Simulation summary

| Crystal | Space group | Case | Theory | Remark | Result |
|---|---|---|---|---|---|
| YScTa2Ir4Sb3P | #6 | - | HSE06 | - | energy of mixing from YScTa2Ir4Sb4 and YScTa2Ir4P4 in the Pm structure 31.11 meV/atom |
| Rb4Ag2As2SeS7 | #1 | intermediate pair configuration | HSE06 | - | theoretical widest gap near the Fermi level 2.506 eV; theoretical gap between filled and empty levels 2.506 eV; interaction energy of the pair (negative for attraction) 0.001 eV |
| Sr2ZnIn2 | #12 | - | GGA-PBEsol | - | density of states within about 0.4 eV of the Fermi level 0.668 states/eV per atom |
| CuAg2InTiSe4 | P-42m | - | M06-SX | doubtful: it includes the strain energy of another functional's geometry | energy of mixing from Ag3InTiSe4 and Cu3InTiSe4 in the P-43m structure -19.37 meV/atom |
| A15 Nb3Ir | - | Ga_Ir center, dopant: Ga, 25% | GGA-PBEsol | - | density of states within about 0.4 eV of the Fermi level 0.882 states/eV per atom |
| Ti3CuAl2 | #10 | - | OFR2 | - | density of states within about 0.4 eV of the Fermi level 0.953 states/eV per atom |
| Pd3Al | #127 | - | HSE06 | - | density of states within about 0.4 eV of the Fermi level 0.387 states/eV per atom |
| Fe5Rh | #12 | (100) face, film thickness 17.2 Å | r2SCAN+rVV10 | - | density of states within about 0.2 eV of the Fermi level 0.508 states/eV per atom; spin polarisation near the Fermi level -52.26 %; largest spin moment on one atom 3.280 μB |